compound & functional & remark & calculated Tauc bandgap E_g [eV] & index of refraction at 633 nm \\
\hline
amorphous Al71Si29 oxynitride with 17% N & r2SCAN with HSE06's shift & a learned potential made the glass & 5.387 & 1.718 \\
amorphous tantalum germanium silicon tungsten oxide (Ge/(Ta+Ge+Si+W) = 0.21, Si/(Ta+Ge+Si+W) = 0.09, W/(Ta+Ge+Si+W) = 0.07) & r2SCAN with HSE06's shift & a learned potential made the glass & 4.646 & 1.967 \\